Calculated properties

Compound, Symmetry, Case, Theory, Remark, Result
hexagonal wurtzite AlN(0001) slab between the Si-terminated (001) surfaces of two CoSi2 electrodes shorted together, -, "8 cation monolayers, fluorite-structured CoSi2 epitaxially strained to the film, atomically sharp interfaces, single domain", r2SCAN+rVV10, the same calculation in HSE06 missed its lab check; an electrode reconstructed, EC − EF at the interface that the polarisation points away from 1.52 eV; electron injection barrier at the electrode to which the polarization points 2.70 eV; hole SBH at the interface on the tail side of the polarization vector 3.43 eV; hole injection barrier at the electrode to which the polarization points 2.25 eV
surface reaction Al(C2H5)3(ads) → Al(C2H5)2(ads) + C2H5(ads) on Al/Sc-terminated Al3Sc(111) with preadsorbed Sc at a coverage of 10.3 nm⁻², -, simulation cell of 1.16 nm² in the surface plane, RPBE//rev-vdW-DF2, the saddle has no imaginary mode on a rigid slab; the surface itself rearranges; the program warned about an electronic state, "apparent activation energy relative to the gas-phase reactant -1.36 eV; TS energy shift, covered minus clean surface, gas-referenced -1.55 eV"
"bare, unpassivated amorphous InGaZnO4", -, "Zn atom (bonded to 2 C, and to O and Zn of the surface) of intact adsorbed ZnMe2, adsorbed at a surface density of 0.86 × 10¹⁴ per cm²", r2SCAN ΔSCF on r2SCAN+rVV10 geometries, "its lab check passed, but had no case like this; one small patch, and a learned potential made the glass; at best metastable, as a reacted form is lower", "Zn 2p3/2 CLS relative to the substrate component 0.89 eV; initial-state contribution to the Zn 2p3/2 core-level shift relative to the substrate peak 1.06 eV; Zn 2p3/2 XPS shift due to final-state effects, measured from the substrate's own peak -0.17 eV"
MoO2Cl2 on the fluorinated (001) surface of monoclinic HfO2 carrying 7.6 bridging F atoms per nm², -, "not dissociated, surface concentration 0.95E14 cm-2", RPBE-D3//r2SCAN+rVV10, "not checked against measurements; partly dissociated, with a bond stretched by over 18%; one of several forms of this termination; the surface is metastable, as it has a lower form", Ead (negative values indicate attraction to the surface) -1.51 eV
bare (110) face of molybdenum, -, "reaction EtSH → C2H5S* + H* (by C-H scission; EtSH = ethanethiol), lateral cell area: 1.12 nm²", r2SCAN+rVV10, this method missed its lab check on barriers, ΔE‡ (from the adsorbed state) 0.70 eV; transition-state energy relative to the separated reactants -1.22 eV
0.25 ML O(hcp)/Ru(0001)-(2×2), -, "surface Ru atom (bonded to H and 9 Ru; 1.2 Å below the adsorbate-free surface's top heavy atom; one of 3 alike) beside intact adsorbed Al(NMe2)3, adsorbed at a surface density of 0.99 × 10¹⁴ per cm²", r2SCAN on r2SCAN+rVV10 geometries, -, "ground-state Bader charge of Ru 0.01 e; Bader charge on core-ionised Ru, counting the hole's positive charge -0.28 e"
"dehydrated amorphous SiO2 with 1.4 free OH groups per nm² and strained, exposed Si atoms", -, "reaction [C6H5N]H* + MoCl5 → [C6H5N]MoCl4* + HCl at a full inhibitor layer of aniline (bound by aniline → C6H6N* + H*; 1.4 per nm²), less one molecule per cell,, 10 Pa gas pressure, 1.45 nm² cell", transition-state theory on rev-vdW-DF2//r2SCAN+rVV10, not checked against measurements; one patch of a glass that a learned potential made; the slab has a lower form; with estimated vibrations, log10 of the forward rate constant from the adsorbed state (s⁻¹) at 400 °C 0.1
the gas-phase dissociation ZnHMe → ZnH + CH3, -, -, PBE0-D3(BJ)//ωB97X-D3(BJ), not checked against measurements, dissociation energy at 0 K 3.02 eV
the aqueous cleavage of the Si-Cl bond of SiH(SiH3)2-Cl (a cluster model of silicon after a halogen's etch) by HF2⁻, -, "3 further explicit waters, etchant at 1 mol/L, associative path", ωB97M-V/SMD//B3LYP-D4, "this method missed its lab check; no saddle was found, so a constrained structure stands in for it", electronic energy of the first transition state (Si–F bond formation with hydrogen transfer) with respect to the isolated reactants -25.9 kJ mol⁻¹; electronic energy of the second transition state (Si–Cl bond breaking) with respect to the isolated reactants -29.1 kJ mol⁻¹
monoclinic Ga2O3, -, "carbon-for-oxygen substitution (CO), on O bonded to 3 Ga at 1.91 Å on average, magnetization 1 μB per cell at charge +3 and 0 μB per cell at charge +2, not the lowest-energy form at charge +3", HISS, it has rearranged away from the named sites; one charge is never the lowest (negative U); such values missed their lab check, "reorganisation energy λ for q = +3, starting at the q = +2 equilibrium geometry 1.47 eV; mean number of phonons emitted (Huang–Rhys factor) on relaxing in charge state +3 from the charge +2 geometry 41; effective phonon energy ħΩ in charge state +3, along the +3/+2 configuration coordinate 32 meV; reorganisation energy λ for q = +2, starting at the q = +3 equilibrium geometry 1.65 eV; mean number of phonons emitted (Huang–Rhys factor) on relaxing in charge state +2 from the charge +3 geometry 38; effective phonon energy ħΩ in charge state +2, along the +3/+2 configuration coordinate 39 meV"
"bare, unpassivated (110) RuAl", -, "C atom (in CH3; bonded to 3 H, and to 2 Ru of the surface) of reacted SiMe3Cl (split into C2H6Si (on Ru), CH3 (on Ru) and Cl (on Al and Ru)), adsorbed at a surface density of 1.00 × 10¹⁴ per cm²", r2SCAN ΔSCF on r2SCAN+rVV10 geometries, not checked against measurements; other products may be lower, "chemical shift of the carbon 1s binding energy relative to C with 3 H and one Si as neighbours in chlorotrimethylsilane vapour, with the surface's pre-adsorption work function added -1.58 eV; initial-state part of the C 1s shift (relative to C bonded to 3 H and Si in gaseous SiMe3Cl, after adding the adsorbate-free surface's work function) 1.67 eV; final-state (screening) part of the C 1s shift (relative to C bonded to 3 H and Si in gaseous SiMe3Cl, after adding the adsorbate-free surface's work function) -3.25 eV"
"hydrogenated silicon nitride glass (SiN:H, H atomic fraction 20%) represented by Si44N62H26", -, "one Ar atom, one cell's bottleneck, 9 Si/9 N ring, center 1.69 Å from nearest undisplaced glass atom, min. contact Ar–H 2.23 Å", r2SCAN+rVV10, not checked against measurements; the glass is a bond-switching model, "percolation barrier for permeation through the glass, measured from the free gas 1.58 eV; activation energy for diffusion, from the most stable site to the top of the easiest path through the glass 1.89 eV; ZPE correction to the permeation barrier 0.03 eV"
an adlayer of CO on Al/Rh-terminated RhAl(110), -, 1.01 nm² cell, r2SCAN+rVV10//rev-vdW-DF2, "not checked against measurements; a forced packing, past saturation", "average binding energy per adsorbate at 12.9 per nm², with negative meaning bound -1.13 eV; average binding energy per adsorbate at 13.8 per nm², with negative meaning bound -0.99 eV; average binding energy per adsorbate at 15.8 per nm², with negative meaning bound -0.77 eV"
vanadium phosphide V5P3, No. 193, -, RPBE//rev-vdW-DF2, not checked against measurements, formation energy from the elements (from solid V and black phosphorus) -0.78 eV/atom
"amorphous mixed oxide of indium, gallium and zinc in the atomic proportions 1:1:2", -, "Zn atom (neighbours O at 1.98, 1.98 and 2.02 Å; H at 1.61 Å; nearest metal Zn at 2.94 Å; 1.61 Å from the defect) at an O vacancy holding one H (charge -1; as H on metal; the missing O was bonded to 1 In, 1 Ga and 2 Zn; nearest metals Zn at 2.1 Å, In at 2.3 Å, Zn at 2.3 Å, Ga at 2.5 Å and Ga at 3.4 Å)", r2SCAN, "such values missed their lab check; a learned potential made the glass; metals trap two of the electrons, and in HSE06 such forms are almost never as stable as charge +1; includes a lasting rearrangement of the glass", ⁶⁷Zn quadrupolar coupling constant C_Q -17.1 MHz; quadrupole asymmetry parameter η 0.22
reaction GaHBr(g) + e⁻ → GaBr(g) + H⁻(g), -, -, r2SCAN-D4//ωB97X-D3(BJ), not checked against measurements, thermodynamic threshold (T = 0 K) 0.47 eV
aqueous complexation reaction [In(NH3)3(H2O)3]3+ + NH3 = [In(NH3)4(H2O)2]3+ + H2O, -, -, DLPNO-CCSD(T)/CBS//B3LYP-D4 plus ωB97M-V/SMD solvation with no outer waters, the same calculation in ωB97M-V/SMD missed its lab check; the method's mean absolute error on like measurements is 9.5 log units, log stability constant (log₁₀ K) at 25 °C 6.3
layered hexagonal (held flat) GaN with Sc on 8.33% of the cation sites, -, "clamped to the wurtzite phase's (0001) plane at +3% biaxial strain, one quasi-random Ga44Sc4N48 cell", HSE06 on r2SCAN+rVV10 geometries, not checked against measurements, "energy difference from the wurtzite film, E − E_film(wurtzite) 378.2 meV per formula unit"
"amorphous mixed oxide of indium, gallium and zinc in the atomic proportions 1:3:6", -, "O atom (bonded to 1 Ga and 2 Zn; 3.81 Å from the defect) at an O vacancy holding one H (charge +1; as H on metal; the missing O was bonded to 1 In, 1 Ga and 2 Zn; nearest metals Ga at 1.9 Å, Zn at 2.0 Å, Zn at 2.4 Å, In at 2.8 Å and Zn at 3.6 Å)", HSE06 on r2SCAN geometries, such values missed their lab check; a learned potential made the glass, ¹⁷O quadrupolar coupling constant C_Q 5.75 MHz
hafnium silicide HfSi, No. 62, "(110)-oriented surface, outer planes as cut: Hf/Si/Si/Hf at depths of 0.0/0.4/0.7/1.2 Å, axes: 6.9 × 3.8 × 5.2 Å", optB88-vdW//rev-vdW-DF2, not checked against measurements, electron work function 3.99 eV
the reaction SiH3Cl* → SiH2Cl* + H* on Si-terminated Mo5Si3(110), -, -, RPBE//rev-vdW-DF2, not checked against measurements, ΔE_rxn (species adsorbed separately) -0.73 eV
Cl-covered Si(001)-2×1, -, "neutral Ge atom on Si's site, 2.36 nm² cell", RPBE//r2SCAN+rVV10, r2SCAN+rVV10 missed its lab check, "ΔE(9→6), negative when favorable 0.00 eV"
two-atom system of uncharged Kr and Mo in free space, -, lowest-energy electronic state found, scalar-relativistic r2SCAN, -, ε_HOMO(R = 0.3 Å) -4.37 eV; ε_HOMO(R = 0.35 Å) -4.57 eV; ε_HOMO(R = 0.4 Å) -4.94 eV; ε_HOMO(R = 0.45 Å) -5.64 eV; ε_HOMO(R = 0.5 Å) -4.47 eV; ε_HOMO(R = 0.6 Å) -4.76 eV
an isolated pair of neutral Co and Pt atoms, -, "lowest electronic state found, relative to the separate atoms", scalar-relativistic CCSD(T), "not checked against measurements; lacks spin-orbit coupling, which matters here; less sure, as one determinant describes the pair poorly", V(r = 1.5 Å) 11.78 eV; V(r = 1.6 Å) 6.028 eV; V(r = 1.8 Å) 0.303 eV; V(r = 2 Å) -1.953 eV